First-principles data

diamond (carbon), Ga_C defect / DD-RSH-CAM / distance from the Ga atom to its nearest neighbour, C (charge +1) 1.77 Å / displacement of the Ga atom from the lattice site (charge +1) 0.04 Å / distance from the Ga atom to its nearest neighbour, C (charge 0) 1.77 Å / displacement of the Ga atom from the lattice site (charge 0) 0.03 Å / distance from the Ga atom to its nearest neighbour, C (charge -1) 1.78 Å / displacement of the Ga atom from the lattice site (charge -1) 0.00 Å